First-principles data

* B-decorated Σ11 (113)[1-10] STGB of FCC Cu, interstitial solute, 4.72×10¹⁴ atoms/cm²: r²SCAN minimum B-Cu distance 2.01 Å, q_Bader(B solute) -0.34 e, segregation-induced normal expansion of the grain boundary, relative to the undecorated boundary 0.13 Å